| formula | space group | theory | result |
|---|---|---|---|
| Sn2OBrF | Cmme | r²SCAN shifted to the HSE06 gap | zero-frequency electronic refractive index 2.34; high-frequency dielectric constant 5.49; refractive index at a wavelength of 589 nm 2.49; birefringence in the long-wavelength limit 0.057; birefringence (λ = 589 nm) 0.054; absorption threshold for vertical transitions at α = 1 μm⁻¹ 2.74 eV |
| C12H26Cl2N6O12Pd | P-1 | r²SCAN+rVV10 | carbon 2p occupation number per atom 2.8; occupied C 2p band center relative to the valence band maximum -5.35 eV; oxygen 2p occupation number per atom 4.6; occupied O 2p band center relative to the valence band maximum -3.62 eV; chlorine 3p occupation number per atom 1.4; occupied Cl 3p band center relative to the valence band maximum -7.89 eV |
| CH7N9 | P21/c | r²SCAN+rVV10 | distance to the convex hull 202 meV/atom; cohesive energy per atom 3.98 eV per atom; volumetric mass density 1.56 g cm⁻³ |
| RbKSn2Bi2 | P3m1 | r²SCAN+rVV10 | Vzz at the Rb nucleus -2.47 ×10²¹ V/m²; EFG asymmetry parameter η at the Rb site 0.00; modulus of the rubidium nuclear quadrupole coupling e²Qq/h 7.96 MHz; highest nuclear quadrupole resonance frequency of rubidium 3.98 MHz; Vzz at the K nucleus -0.52 ×10²¹ V/m²; EFG asymmetry parameter η at the K site 0.00 |